Calculated properties

1. clean Mo(110) surface, reaction MoO2Cl2 → MoO2Cl* + Cl* at a full inhibitor layer of isopropanol (bound by iPrOH → C3H7O* + ½ H2; 3.9 per nm²), A = 1.54 nm² per cell: r2SCAN+rVV10 (remark: not checked against measurements; the inhibitors move aside, over an unknown barrier) ΔEr for forming the adsorbed products from the non-interacting reactants -4.48 eV
2. scission of surface-bound CH3N(CH2)CH2C(CH3)(O)O into surface-bound CH3N(CH2)CH2 and CH3C(O)O on Cu(111): r2SCAN+rVV10//rev-vdW-DF2 (remark: not checked against measurements) ΔE of reaction with adsorbates at infinite separation -0.34 eV